{"compound": "TaReB4", "space_group": "P-6m2", "method": "SevenNet-l3i5 (machine-learned potential)", "atomic volume [Å3/atom]": 9.5}
{"compound": "Al2NP", "space_group": "P-4m2", "method": "WC", "electron effective mass [mₑ]": 0.33}
{"compound": "PbSi6C4Ge3", "space_group": "R3m", "method": "AM05", "average DOS within approximately ±0.4 eV of the Fermi level [states/eV per atom]": 0.246}
{"compound": "GeSiO4", "space_group": "Cmmm", "system": "+2% uniaxial deformation along [010]", "method": "rigid-ion Morse (force field)", "strain energy [meV/atom]": 4.988, "uniaxial stress σ (positive in tension) [GPa]": 8.763}
{"compound": "GaB2N2As", "space_group": "Cm", "system": "under biaxial strain of -1.2% in the (001) plane", "method": "LDA", "d_max from N to its first coordination shell [angstrom]": 1.737, "lattice strain Δd/d0 of the (001) planes [%]": 0.919}
{"compound": "ZnBi2Te4", "system": "sheet", "method": "HSE06@PBE", "calculated VBM–CBM gap [eV]": 0.91}
{"compound": "V3Cr", "space_group": "Fm-3m", "method": "PBEsol", "density [g/cm³]": 6.859, "⟨dNN⟩ [angstrom]": 2.525, "lattice parameter a [angstrom]": 5.832, "mean Cr-site bond distance (CN = 8) [angstrom]": 2.525}
{"compound": "AuCoSn2", "space_group": "P3m1", "system": "under biaxial strain of +1.5% in the (0001) plane", "method": "SCAN", "remark": "doubtful: the average over energy may be far from the value at the Fermi level itself, and can even change the other way", "average DOS within approximately ±0.4 eV of the Fermi level [states/eV per atom]": 0.633}